Computed values

the mercury beryllium sulfide HgBeS2 in Pna21 was studied in r2SCAN, where its vibrational free energy (50 K) equals 48 meV/atom, its vibrational free energy (100 K) equals 44 meV/atom, its vibrational free energy (200 K) equals 27 meV/atom, its vibrational free energy (298 K) equals 2 meV/atom, its vibrational free energy (600 K) equals -115 meV/atom and its vibrational free energy (1000 K) equals -327 meV/atom.
the nickel platinum oxide NiPtO4 in Cmmm was studied in r2SCAN+U, where its vibrational free energy (50 K) equals 74 meV/atom, its vibrational free energy (100 K) equals 73 meV/atom, its vibrational free energy (200 K) equals 66 meV/atom, its vibrational free energy (298 K) equals 53 meV/atom, its vibrational free energy (600 K) equals -24 meV/atom and its vibrational free energy (1000 K) equals -180 meV/atom.
Al2Se3 in Cc was studied in r2SCAN, where its vibrational free energy (50 K) equals 38 meV/atom, its vibrational free energy (100 K) equals 34 meV/atom, its vibrational free energy (200 K) equals 16 meV/atom, its vibrational free energy (298 K) equals -12 meV/atom, its vibrational free energy (600 K) equals -138 meV/atom and its vibrational free energy (1000 K) equals -365 meV/atom.
ThCr2Si2-type YIr2Si2 was studied in r2SCAN, where its vibrational free energy (50 K) equals 42 meV/atom, its vibrational free energy (100 K) equals 39 meV/atom, its vibrational free energy (200 K) equals 25 meV/atom, its vibrational free energy (298 K) equals 0.0 meV/atom, its vibrational free energy (600 K) equals -115 meV/atom and its vibrational free energy (1000 K) equals -327 meV/atom.
Within r2SCAN, SmBi2O4Br in P4/mmm is found to have a vibrational free energy (50 K) of 45 meV/atom, a vibrational free energy (100 K) of 42 meV/atom, a vibrational free energy (200 K) of 25 meV/atom, a vibrational free energy (298 K) of 0.0 meV/atom, a vibrational free energy (600 K) of -118 meV/atom and a vibrational free energy (1000 K) of -332 meV/atom.
Within r2SCAN, HfTi2Ni3PdAs4 in Pm is found to have a vibrational free energy (50 K) of 34 meV/atom, a vibrational free energy (100 K) of 31 meV/atom, a vibrational free energy (200 K) of 14 meV/atom, a vibrational free energy (298 K) of -13 meV/atom, a vibrational free energy (600 K) of -138 meV/atom and a vibrational free energy (1000 K) of -364 meV/atom.
Within r2SCAN+U, NiMnCr2O6 in R3 is found to have a vibrational free energy (50 K) of 77 meV/atom, a vibrational free energy (100 K) of 77 meV/atom, a vibrational free energy (200 K) of 72 meV/atom, a vibrational free energy (298 K) of 61 meV/atom, a vibrational free energy (600 K) of -7 meV/atom and a vibrational free energy (1000 K) of -152 meV/atom.
Within r2SCAN+rVV10, MgSb2Se4 in C2/m is found to have a vibrational free energy (50 K) of 24 meV/atom, a vibrational free energy (100 K) of 18 meV/atom, a vibrational free energy (200 K) of -7 meV/atom, a vibrational free energy (298 K) of -43 meV/atom, a vibrational free energy (600 K) of -198 meV/atom and a vibrational free energy (1000 K) of -463 meV/atom.
C12H12Ag2CoN8 in P-421c was studied in r2SCAN+rVV10, where its vibrational free energy (50 K) equals 192 meV/atom, its vibrational free energy (100 K) equals 191 meV/atom, its vibrational free energy (200 K) equals 184 meV/atom, its vibrational free energy (298 K) equals 174 meV/atom, its vibrational free energy (600 K) equals 122 meV/atom and its vibrational free energy (1000 K) equals 14 meV/atom.
Within r2SCAN+rVV10, CrTi2S6 in C2/m is found to have a vibrational free energy (50 K) of 44 meV/atom, a vibrational free energy (100 K) of 42 meV/atom, a vibrational free energy (200 K) of 30 meV/atom, a vibrational free energy (298 K) of 8 meV/atom, a vibrational free energy (600 K) of -99 meV/atom and a vibrational free energy (1000 K) of -299 meV/atom.
Within r2SCAN+U, U2(C2O4)F6·2H2O in C2/c is found to have a vibrational free energy (50 K) of 125 meV/atom, a vibrational free energy (100 K) of 123 meV/atom, a vibrational free energy (200 K) of 114 meV/atom, a vibrational free energy (298 K) of 98 meV/atom, a vibrational free energy (600 K) of 19 meV/atom and a vibrational free energy (1000 K) of -134 meV/atom.
the scandium germanide ScGe3 in Cmcm was studied in r2SCAN, where its vibrational free energy (50 K) equals 30 meV/atom, its vibrational free energy (100 K) equals 26 meV/atom, its vibrational free energy (200 K) equals 7 meV/atom, its vibrational free energy (298 K) equals -22 meV/atom, its vibrational free energy (600 K) equals -157 meV/atom and its vibrational free energy (1000 K) equals -394 meV/atom.
the potassium holmium molybdenum oxide KHoMo2O8 in Pbcn was studied in r2SCAN, where its vibrational free energy (50 K) equals 67 meV/atom, its vibrational free energy (100 K) equals 65 meV/atom, its vibrational free energy (200 K) equals 53 meV/atom, its vibrational free energy (298 K) equals 33 meV/atom, its vibrational free energy (600 K) equals -64 meV/atom and its vibrational free energy (1000 K) equals -246 meV/atom.
Within r2SCAN+rVV10, the barium strontium aluminum arsenide Ba2SrAl2As4 in C2/m is found to have a vibrational free energy (50 K) of 28 meV/atom, a vibrational free energy (100 K) of 23 meV/atom, a vibrational free energy (200 K) of 1 meV/atom, a vibrational free energy (298 K) of -33 meV/atom, a vibrational free energy (600 K) of -177 meV/atom and a vibrational free energy (1000 K) of -429 meV/atom.
Within r2SCAN, Ca2Mg2GeSi in P4mm is found to have a vibrational free energy (50 K) of 35 meV/atom, a vibrational free energy (100 K) of 32 meV/atom, a vibrational free energy (200 K) of 16 meV/atom, a vibrational free energy (298 K) of -10 meV/atom, a vibrational free energy (600 K) of -134 meV/atom and a vibrational free energy (1000 K) of -357 meV/atom.
the Er-Au-Al compound ErAu3Al7 in R-3c was studied in r2SCAN, where its vibrational free energy (50 K) equals 37 meV/atom, its vibrational free energy (100 K) equals 34 meV/atom, its vibrational free energy (200 K) equals 17 meV/atom, its vibrational free energy (298 K) equals -10 meV/atom, its vibrational free energy (600 K) equals -134 meV/atom and its vibrational free energy (1000 K) equals -358 meV/atom.
Within r2SCAN+rVV10, Cs2Ag2ThSe4 in C2/m is found to have a vibrational free energy (50 K) of 17 meV/atom, a vibrational free energy (100 K) of 9 meV/atom, a vibrational free energy (200 K) of -22 meV/atom, a vibrational free energy (298 K) of -65 meV/atom, a vibrational free energy (600 K) of -241 meV/atom and a vibrational free energy (1000 K) of -534 meV/atom.
Within r2SCAN+rVV10, Rb3BAs2 in C2/c is found to have a vibrational free energy (50 K) of 29 meV/atom, a vibrational free energy (100 K) of 20 meV/atom, a vibrational free energy (200 K) of -11 meV/atom, a vibrational free energy (298 K) of -52 meV/atom, a vibrational free energy (600 K) of -220 meV/atom and a vibrational free energy (1000 K) of -502 meV/atom.
Within r2SCAN, double perovskite Sr2NdSbO6 is found to have a vibrational free energy (50 K) of 56 meV/atom, a vibrational free energy (100 K) of 53 meV/atom, a vibrational free energy (200 K) of 41 meV/atom, a vibrational free energy (298 K) of 21 meV/atom, a vibrational free energy (600 K) of -80 meV/atom and a vibrational free energy (1000 K) of -270 meV/atom.
Within r2SCAN, Ba2NH in R-3m is found to have a vibrational free energy (50 K) of 44 meV/atom, a vibrational free energy (100 K) of 39 meV/atom, a vibrational free energy (200 K) of 18 meV/atom, a vibrational free energy (298 K) of -11 meV/atom, a vibrational free energy (600 K) of -142 meV/atom and a vibrational free energy (1000 K) of -373 meV/atom.
InGeTe3 in P-31m was studied in r2SCAN+rVV10, where its vibrational free energy (50 K) equals 20 meV/atom, its vibrational free energy (100 K) equals 12 meV/atom, its vibrational free energy (200 K) equals -17 meV/atom, its vibrational free energy (298 K) equals -57 meV/atom, its vibrational free energy (600 K) equals -226 meV/atom and its vibrational free energy (1000 K) equals -509 meV/atom.
the niobium fluoride Nb2F5 in Im-3m was studied in r2SCAN, where its vibrational free energy (50 K) equals 55 meV/atom, its vibrational free energy (100 K) equals 53 meV/atom, its vibrational free energy (200 K) equals 43 meV/atom, its vibrational free energy (298 K) equals 24 meV/atom, its vibrational free energy (600 K) equals -72 meV/atom and its vibrational free energy (1000 K) equals -257 meV/atom.
Within r2SCAN+U, Na2MnSiO4 in Pc is found to have a vibrational free energy (50 K) of 71 meV/atom, a vibrational free energy (100 K) of 69 meV/atom, a vibrational free energy (200 K) of 59 meV/atom, a vibrational free energy (298 K) of 42 meV/atom, a vibrational free energy (600 K) of -45 meV/atom and a vibrational free energy (1000 K) of -216 meV/atom.
Within r2SCAN, the iron silicide FeSi64 in P-43m is found to have a vibrational free energy (50 K) of 62 meV/atom, a vibrational free energy (100 K) of 60 meV/atom, a vibrational free energy (200 K) of 52 meV/atom, a vibrational free energy (298 K) of 36 meV/atom, a vibrational free energy (600 K) of -49 meV/atom and a vibrational free energy (1000 K) of -219 meV/atom.